compound  space group  system  method  remark  ²⁷Al isotropic hyperfine coupling constant [MHz]  ²⁷Al anisotropic hyperfine constant b (A∥ = a + 2b) [MHz]
wurtzite AlN  P63mc  Ca on Al's site next to Si on Al's site, charge +1, spin 1/2, about C1 symmetry, nucleus: Al with 4 N at 1.86 to 1.94 Å, 1.94 Å from the atom with the most spin  HSE06  the isotropic part lacks core polarization  -21.6  0.95